First-principles data

HSE06 hybrid DFT gives PdTa₅ (space group P4/mmm, #123) an electronic density of states near the Fermi level (within about 0.4 eV) of 0.769 states/eV per atom. DFT-LDA predicts that Nb₂PtS₈Sn (space group Pm, #6) (remark: doubtful: it includes the strain energy of another functional's geometry) has a formation energy per atom of -0.80 eV/atom. r2SCAN meta-GGA predicts that neutral antisite scandium on the gallium sublattice (Sc_Ga) in ordered Sc₀.₇₅Ga₀.₂₅N (space group Cmmm, #65) (32-atom supercell, elemental reference states) has a defect formation enthalpy ΔH_f of -4.21 eV. TM predicts that the (100) facet of Ga₂Hf (space group Cmmm, #65) (film thickness 7.9 Å) has an electronic density of states near the Fermi level (within about 0.2 eV) of 0.560 states/eV per atom. optB88-vdW predicts that a (112̄0)-oriented film of AuPdSbSn (~8 Å thick, outermost Sn replaced by Si) has an electron work function of 4.78 eV. BLYP gives the (100) facet of GeIrMg (space group P4/nmm, #129) (film thickness 12.2 Å) an electronic density of states near the Fermi level (within about 0.2 eV) of 0.511 states/eV per atom. DFT-LDA gives C₃HfNbW (space group P3m1, #156) an electronic density of states near the Fermi level (within about 0.4 eV) of 0.340 states/eV per atom. r2SCAN+D3(BJ)-ATM gives neutral antisite sulfur on the phosphorus sublattice (S_P) in PRbS₃ (space group Immm, #71) (40-atom supercell, elemental reference states) (remark: doubtful: it includes the strain energy of another functional's geometry) a defect formation enthalpy ΔH_f of 2.77 eV. DFT (PBEsol) gives ordered Mg₀.₇₅Zn₀.₂₅Ga (space group Immm, #71) (remark: without LO-TO splitting) a top zone-centre optical mode of 260 cm-1. DFT (PBEsol) gives the (100) surface of RbMgBi (space group P4/nmm) (7.4 Å film) an E_surf of 0.41 J m⁻². v2-sregTM gives the (110) facet of La₂Mg₃Sr (space group P4/mmm, #123) (film thickness 11.3 Å) (remark: doubtful) an electronic density of states near the Fermi level (within about 0.2 eV) of 1.118 states/eV per atom. r2SCAN+SOC gives Re₃S₄SnTe₄ (space group R3m, #160) an electronic density of states near the Fermi level (within about 0.4 eV) of 0.400 states/eV per atom. TPSSh predicts that a neutral native fluorine interstitial (Fᵢ) in F₃Ge₃O₄P (space group P1, #1) (33-site supercell) (remark: doubtful) has a calculated largest energy gap near the Fermi level of 1.927 eV. PET-OMAD-S (machine-learned potential) gives Al2WO6 (space group P-31m) a K_0 of 250 GPa. HISS+SOC predicts that the (110) surface of La3Zn2Al (space group P4/mmm) (10.4 Å film) has an electronic density of states near the Fermi level (within about 0.2 eV) of 0.723 states/eV per atom. r2SCAN meta-GGA predicts that the (101) facet of Ga₃Nb₄Ta (space group I4/mcm, #140) (film thickness 6.8 Å) (remark: doubtful: the average over energy may be far from the value at the Fermi level itself, and can even change the other way) has an electronic density of states near the Fermi level (within about 0.2 eV) of 0.806 states/eV per atom.